Computed values

Compound	Symmetry	Case	Functional	Heat of solution of Ir [eV]	Heat of solution of Ir at saturation [eV]	Change of volume by one atom of Ir [Å³]
rhombohedral NiCoSi4	R-3m, No. 166	Ir at infinite dilution	DFT-r2SCAN	-1.54	0.24	7.6
rhombohedral V2TaC2	R-3m, No. 166	Ir at infinite dilution	DFT-r2SCAN	0.67	1.94	10.9
tetragonal ZrScN2	P4/mmm, No. 123	Ir at infinite dilution	DFT-r2SCAN	3.22	3.43	16.3
Ti3GaC2	P63/mmc	dilute Ir solute	DFT-r2SCAN	-0.41	0.94	-2.1